DFT results

titanium disilicide (TiSi2) (space group Fddd), I interstitial, I on the Si site with the host atom pushed off it, p(HI) = p(H2) = 1 bar, assuming no compound formation; r2SCAN+rVV10 on rescaled r2SCAN geometries (remark: not checked against measurements; the small cell strains the interstitial, raising its energy); log10 of the solubility in I atoms per host atom (100 °C) -69.5; log10 of the solubility in I atoms per host atom (400 °C) -41.1; log10 of the solubility in I atoms per host atom (800 °C) -27.8
acetylacetone (enol) adsorbed on AlN(0001), with OH on three in four of the top Al atoms and H2O on the rest, intact molecule, surface coverage 1.00 nm^-2; r2SCAN+rVV10 (remark: the slab has an unscreened polarization field; the surface is metastable, as it has a lower form); net Bader charge on the adsorbate 0.01 e; vacuum level shift on adsorption -0.42 eV
gallium monoarsenide (GaAs), defect pair of the Ga vacancy and a substitutional B impurity at the Ga site, charge -2, spin 1/2, about Cs symmetry, nucleus: As with 1 B at 2.13 Å and 2 Ga at 2.50 Å, with the most spin; DFT-HSE06; quadrupole coupling eQVzz/h of ⁷⁵As 82.4 MHz; field-gradient asymmetry η 0.36; net spin on the atom (in its Voronoi cell) 0.566 electrons; net s spin on the atom (in its PAW sphere) 0.018 electrons; net p spin on the atom (in its PAW sphere) 0.285 electrons; net d spin on the atom (in its PAW sphere) -0.001 electrons
indium monophosphide (InP), defect pair of a H interstitial and a substitutional O impurity at the P site, charge +2, Cs symmetry, local vibrational mode: the 5th highest of 5, in a phonon gap; DFT-r2SCAN (remark: its lab check passed, but had no case like this; the structure may be metastable in r2SCAN); harmonic wavenumber 185 cm-1
a-GaZnO (Ga:Zn = 2:1), 11 O atoms (those within 4 Å of the defect) at interstitial H (charge -1; as H on metal; nearest metals Ga at 1.6 Å, Zn at 1.8 Å, Ga at 2.9 Å, Ga at 3.2 Å and Zn at 3.2 Å); DFT-r2SCAN (remark: not checked against measurements; a learned potential made the glass; usually not the lowest form at this charge; without the cell's charged background, about 0.2 eV higher per unit of positive charge); mean initial-state O 1s binding-energy shift (relative to the same atoms without the defect) -0.23 eV
amorphous In-Ga oxide (In:Ga = 1:1), O atom (bonded to 1 In and 2 Ga; 3.97 Å from the defect) at an O vacancy holding one H (charge +1; as H on metal; the missing O was bonded to 3 In and 1 Ga; nearest metals In at 2.0 Å, In at 2.1 Å, Ga at 2.4 Å, In at 2.6 Å and In at 3.8 Å); HSE06 on r2SCAN geometries (remark: such values missed their lab check; a learned potential made the glass); quadrupole coupling C_Q of ¹⁷O 4.40 MHz
non-crystalline SiBCN with 8 atom % H (represented by Si28B24N54C8H10), one NO molecule; transition-state theory on r2SCAN on r2SCAN+rVV10 geometries (remark: not checked against measurements; the glass is a bond-switching model; the search can miss sites where the gas takes an electron or reacts; may hold only below about 10^4 Pa; for the intact gas, which may also react with the glass; may be too low, as a cell with no path isn't counted; uncertain by an order of magnitude or more; a real film may be far more permeable; in some cells what the saddle joins is unconfirmed, or the barrier is only a lower bound for its path, or the top is approximate, as no saddle converged); log10 of the permeability in mol/(m s Pa) (dilute gas, 25 °C, median over 4 cells) -33.2
fluorinated monoclinic HfO2(-111), with 18.3 F per nm², after adding 6.1 HF per nm², one impact of a neutral 50 eV Ar atom, incidence along the normal, b = 1.11 Å to F at height 1.6 Å above the top and b = 1.72 Å to F at height 1.2 Å above the top, aimed 0.1 Å from the highest Hf atom, slab at 0 K, depths referenced to the host's highest atom, positive below, negative above; r2SCAN molecular dynamics (remark: one trajectory, not a mean); distance from the projectile to its nearest atom (at 0.8 fs) 3.22 Å; distance from the projectile to its nearest atom (at 5 fs) 2.62 Å; distance from the projectile to its nearest atom (at 9.2 fs) 2.06 Å; distance from the projectile to its nearest atom (at 13.6 fs) 1.64 Å; distance from the projectile to its nearest atom (at 18.5 fs) 1.67 Å; distance from the projectile to its nearest atom (at 25.2 fs) 1.55 Å